Formula	Space group	System	Functional	Remark	Result
calcium magnesium nitride (CaMg2N2)	P-3m1, no. 164	electrons as charge carriers	HSE06+SOC	-	Seebeck coefficient at 300 K (doping 1e+18 per cm³) -312 μV/K; Seebeck coefficient at 300 K (doping 1e+19 per cm³) -135 μV/K; Seebeck coefficient at 300 K (doping 1e+20 per cm³) -45 μV/K
SrNb6O16	Amm2	holes	r²SCAN+SOC	-	Seebeck coefficient at 300 K (doping 1e+18 per cm³) 660 μV/K; Seebeck coefficient at 300 K (doping 1e+19 per cm³) 461 μV/K; Seebeck coefficient at 300 K (doping 1e+20 per cm³) 263 μV/K; Seebeck coefficient at 300 K (doping 1e+21 per cm³) 72 μV/K
Cd7MgTe8	F-43m, no. 216	valence-band holes	r²SCAN+SOC	-	Seebeck coefficient at 300 K (doping 1e+18 per cm³) 479 μV/K; Seebeck coefficient at 300 K (doping 1e+19 per cm³) 284 μV/K; Seebeck coefficient at 300 K (doping 1e+20 per cm³) 115 μV/K; Seebeck coefficient at 300 K (doping 1e+21 per cm³) 31 μV/K
BaLa2O5Pt	P4/mbm, no. 127	electrons as charge carriers	r²SCAN+SOC	-	Seebeck coefficient at 300 K (doping 1e+18 per cm³) -516 μV/K; Seebeck coefficient at 300 K (doping 1e+19 per cm³) -320 μV/K; Seebeck coefficient at 300 K (doping 1e+20 per cm³) -142 μV/K; Seebeck coefficient at 300 K (doping 1e+21 per cm³) -37 μV/K
Sr2Zn2O2TeSe	P3m1	holes	r²SCAN+SOC	-	Seebeck coefficient at 300 K (doping 1e+18 per cm³) 424 μV/K; Seebeck coefficient at 300 K (doping 1e+19 per cm³) 226 μV/K; Seebeck coefficient at 300 K (doping 1e+20 per cm³) 53 μV/K
CuS3ScSr	Cmcm, no. 63	electrons as charge carriers	r²SCAN+SOC	The undoped crystal's own electrons and holes change the coefficient by 10 μV/K or more up to 10¹⁸ per cm³ at 900 K, and the second set's often at heavier doping and lower temperature too. Those values hang on the gap, and on giving electrons and holes the same relaxation time. r2SCAN usually makes a gap too narrow. HSE06 gives these bands a gap of 1.88 eV	Seebeck coefficient at 300 K (doping 1e+18 per cm³) -476 μV/K; Seebeck coefficient at 300 K (doping 1e+19 per cm³) -282 μV/K; Seebeck coefficient at 300 K (doping 1e+20 per cm³) -114 μV/K; Seebeck coefficient at 300 K (doping 1e+21 per cm³) -36 μV/K
HgCdTe2	P3m1	electrons	r²SCAN+SOC	The undoped crystal's own electrons and holes change the coefficient by 10 μV/K or more up to 10¹⁸ per cm³ at 600 K and up to 10¹⁹ at 900 K, and the second set's often at heavier doping and lower temperature too. Those values hang on the gap, and on giving electrons and holes the same relaxation time. r2SCAN usually makes a gap too narrow. HSE06 gives these bands a gap of 0.34 eV	Seebeck coefficient at 300 K (doping 1e+18 per cm³) -87 μV/K; Seebeck coefficient at 300 K (doping 1e+19 per cm³) -40 μV/K
RbAlF4	P4/mmm	holes	HSE06+SOC	-	Seebeck coefficient at 300 K (doping 1e+18 per cm³) 793 μV/K; Seebeck coefficient at 300 K (doping 1e+19 per cm³) 595 μV/K; Seebeck coefficient at 300 K (doping 1e+20 per cm³) 397 μV/K; Seebeck coefficient at 300 K (doping 1e+21 per cm³) 207 μV/K
Ga2InN3	Cc, no. 9	valence-band holes	HSE06+SOC	-	Seebeck coefficient at 300 K (doping 1e+18 per cm³) 607 μV/K; Seebeck coefficient at 300 K (doping 1e+19 per cm³) 411 μV/K; Seebeck coefficient at 300 K (doping 1e+20 per cm³) 226 μV/K; Seebeck coefficient at 300 K (doping 1e+21 per cm³) 83 μV/K
F6SnZr	Fm-3m, no. 225	electrons as charge carriers	r²SCAN+SOC	-	Seebeck coefficient at 300 K (doping 1e+18 per cm³) -650 μV/K; Seebeck coefficient at 300 K (doping 1e+19 per cm³) -452 μV/K; Seebeck coefficient at 300 K (doping 1e+20 per cm³) -259 μV/K; Seebeck coefficient at 300 K (doping 1e+21 per cm³) -98 μV/K
AgHoTe2	P-421m, no. 113	electrons as charge carriers	r²SCAN+SOC	The undoped crystal's own electrons and holes change the coefficient by 10 μV/K or more up to 10¹⁸ per cm³ at 900 K, and the second set's often at heavier doping and lower temperature too. Those values hang on the gap, and on giving electrons and holes the same relaxation time. r2SCAN usually makes a gap too narrow. In the DFT code and without spin-orbit coupling, HSE06 gives these bands a gap of 1.42 eV	Seebeck coefficient at 300 K (doping 1e+18 per cm³) -465 μV/K; Seebeck coefficient at 300 K (doping 1e+19 per cm³) -275 μV/K; Seebeck coefficient at 300 K (doping 1e+20 per cm³) -131 μV/K; Seebeck coefficient at 300 K (doping 1e+21 per cm³) -47 μV/K
strontium hafnate (SrHfO3)	Cmcm, no. 63	valence-band holes	r²SCAN+SOC	-	Seebeck coefficient at 300 K (doping 1e+18 per cm³) 708 μV/K; Seebeck coefficient at 300 K (doping 1e+19 per cm³) 510 μV/K; Seebeck coefficient at 300 K (doping 1e+20 per cm³) 316 μV/K; Seebeck coefficient at 300 K (doping 1e+21 per cm³) 150 μV/K
AlC3Nb4 MAX phase	-	electrons as charge carriers	r²SCAN+SOC	The undoped crystal's own electrons and holes change the coefficient by 10 μV/K or more up to 10²⁰ per cm³ at 300 K, up to 10²¹ at 600 K and up to 10²¹ at 900 K, and the second set's often at heavier doping and lower temperature too. Those values hang on the overlap, and on giving electrons and holes the same relaxation time. r2SCAN can close a real gap. HSE06 gives these bands no gap	Seebeck coefficient at 300 K (doping 1e+18 per cm³) -13 μV/K; Seebeck coefficient at 300 K (doping 1e+19 per cm³) -13 μV/K; Seebeck coefficient at 300 K (doping 1e+20 per cm³) -13 μV/K; Seebeck coefficient at 300 K (doping 1e+21 per cm³) -13 μV/K
AgSe2Y	P212121, no. 19	valence-band holes	r²SCAN+SOC	-	Seebeck coefficient at 300 K (doping 1e+18 per cm³) 428 μV/K; Seebeck coefficient at 300 K (doping 1e+19 per cm³) 236 μV/K; Seebeck coefficient at 300 K (doping 1e+20 per cm³) 81 μV/K; Seebeck coefficient at 300 K (doping 1e+21 per cm³) 32 μV/K
HZO (HfZrO4)	P-1, no. 2	electrons as charge carriers	r²SCAN+SOC	-	Seebeck coefficient at 300 K (doping 1e+18 per cm³) -595 μV/K; Seebeck coefficient at 300 K (doping 1e+19 per cm³) -398 μV/K; Seebeck coefficient at 300 K (doping 1e+20 per cm³) -208 μV/K; Seebeck coefficient at 300 K (doping 1e+21 per cm³) -70 μV/K
Ba3MoO6	R-3, no. 148	valence-band holes	HSE06+SOC	The holes are so heavy that they may hop rather than move in bands, which the calculation assumes	Seebeck coefficient at 300 K (doping 1e+18 per cm³) 770 μV/K; Seebeck coefficient at 300 K (doping 1e+19 per cm³) 571 μV/K; Seebeck coefficient at 300 K (doping 1e+20 per cm³) 373 μV/K; Seebeck coefficient at 300 K (doping 1e+21 per cm³) 177 μV/K